DFT results

## Ti6GeSb (C2/m), 2 + 2 superlattice
DFT-PBEsol results
mean atomic volume: 16.3 A^3/atom

## Mo$_4$C$_3$ (R$\bar{3}$m, No. 166)
HSE12 results
mean atomic volume: 11.1 A^3/atom

## CsRbZn$_2$SbP (P$\bar{3}$m1, No. 164), 2/2 SL
DFT-PBEsol results
mean atomic volume: 30.3 A^3/atom

## CoCu2RhTi2 (C2/m), 2/2 SL
DFT-r2SCAN results
mean atomic volume: 13.1 A^3/atom

## Ca$_6$Mg$_2$CN (P4/mmm, No. 123), 1/1 SL
DFT-r2SCAN results
mean atomic volume: 26.3 A^3/atom

## MgHgS$_2$ (I$\bar{4}$2d, No. 122)
SOGGA results
mean atomic volume: 23.7 A^3/atom

## SnGeO$_4$ (I$\bar{4}$m2, No. 119)
DFT-HSE06 results
mean atomic volume: 11.9 A^3/atom

## Ti$_2$Mn (I4/mmm, No. 139)
TPSS results
mean atomic volume: 14.2 A^3/atom

## Zr$_3$Ti$_3$Sn$_2$ (P$\bar{3}$m1, No. 164), 2/2 SL
DFT-r2SCAN results
mean atomic volume: 20.2 A^3/atom

## MgTaPtAu (P4mm, No. 99), 3/3 SL
OFR2 results
mean atomic volume: 16.3 A^3/atom

## Sr$_2$La$_2$CoRh (Amm2, No. 38), 1/1 SL
BEEF-vdW results
mean atomic volume: 32.7 A^3/atom

## Zr$_4$MnFe$_3$ (P4/mmm, No. 123)
DFT-HSE06 results
mean atomic volume: 15.8 A^3/atom